Task: estimate the r2SCAN result for spinel CuRh₂S₄ (Fd-3m, cubic).
Answer: transverse speed of sound 2.56 km/s and Debye temperature 334 K